First-principles data

Crystal	Symmetry	Case	Theory	Remark	Result
SbNbTe4	Pmn21	ultrathin sheet, 1 monolayer	PBE+D3(BJ)	-	⟨dNN⟩ 2.875 Å; geometric thickness (center to center of the outermost atoms) 4.774 Å; lattice parameter a 3.679 Å; cell parameter along the b axis 6.160 Å
nickel (Ni)	-	(001)-cut slab, film thickness ~9 Å	DFT-PBEsol	-	work function Φ 5.1 eV
lithium hafnate (Li2HfO3)	C2/c	(010)-oriented surface, 8.9 Å thick layer	HSE06@PBE	-	calculated lowest direct band-gap energy E_dir 4.827 eV
CsSnIBr2 perovskite	P4/mmm	-	DFT-r2SCAN	doubtful: the cell and its end members may not have kept one structure	excess enthalpy over a mechanical mixture of Pm-3m CsSnI3 and Pm-3m CsSnBr3 5.457 meV per atom